LDA predicts that CoNi3Au2Cu2N2 (Fmmm) has a magnetic moment of 0.1 μB per atom.

LDA predicts that Fe5Co3 (Im-3m) has a magnetic moment of 2.2 μB per atom.

HSE06 gives AgAuCu2F12 (C2) a magnetic moment of 0.0 μB per atom.

r2SCAN predicts that the (110) surface of WMn2Al (Fm-3m) (6.2 Å film) has a magnetic moment of 1.0 μB per atom.

r2SCAN+SOC gives MnIr3Al2 (P-3m1) a magnetic moment of 0.7 μB per atom.

optB88-vdW gives the (1 1 0) facet of LiBa2RuO6 (Fm-3m) (5.6 Å thick layer) a magnetic moment of 0.1 μB per atom.

r2SCAN predicts that Ti2CoAl (R3m) has a magnetic moment of 0.3 μB per atom.

HSE06 predicts that the (0 1 0) facet of WTi3O8 (Immm) (9.8 Å thick layer) has a magnetic moment of 0.2 μB per atom.

HISS predicts that the (110) surface of beta-Co2As2O7 (C2/m) (5.0 Å film) has a magnetic moment of 0.5 μB per atom.

PBEsol+SOC predicts that CoNi2Cu (R-3m) has a magnetic moment of 0.7 μB per atom.

PBEsol gives the (010) surface of Ni5Si (Cmmm) (10.2 Å film) (remark: doubtful) a magnetic moment of 0.1 μB per atom.

r2SCAN+rVV10 predicts that the (1 0 0) facet of CoAg3Cu2 (C2/m) (12.3 Å thick layer) has a magnetic moment of 0.3 μB per atom.

PBEsol predicts that the (0 1 0) facet of CuMnBiSe3 (P21/m) (7.8 Å thick layer) (remark: not the ground state) has a magnetic moment of 0.8 μB per atom.

HSEsol gives the (1 1 0) facet of MnCo3Al4 (P4/mmm) (4.0 Å thick layer) a magnetic moment of 1.0 μB per atom.

HISS gives the (10-10) facet of Pd2NiAu (R-3m) (4.8 Å thick layer) a magnetic moment of 0.4 μB per atom.

r2SCAN+rVV10 predicts that FePd6Zn5 (C2/m) has a magnetic moment of 0.3 μB per atom.

r2SCAN+rVV10 gives the (1 1 0) facet of FeBi2F8 (C2/m) (11.5 Å thick layer) a magnetic moment of 0.4 μB per atom.

PBEsol predicts that the (11-20) surface of RbAmO2F2 (R-3m) (8.5 Å film) has a magnetic moment of 0.7 μB per atom.

r2SCAN gives the (1 0 1) facet of Sc4NbCo5 (P4/mmm) (12.1 Å thick layer) a magnetic moment of 0.4 μB per atom.

r2SCAN gives the (110) surface of CoPdNi2 (P4/mmm) (7.3 Å film) a magnetic moment of 1.0 μB per atom.

HSE06 gives the (1 1 0) facet of Co3Pt2Al (P4/mmm) (7.6 Å thick layer) a magnetic moment of 1.1 μB per atom.

r2SCAN predicts that the (1 1 1) facet of Hf2Co6B (Fm-3m) (17.2 Å thick layer) has a magnetic moment of 0.4 μB per atom.

r2SCAN gives Co6NiAgCu4 (Cm) a magnetic moment of 1.0 μB per atom.

OFR2 gives CrMoAg6S8 (Amm2) a magnetic moment of 0.1 μB per atom.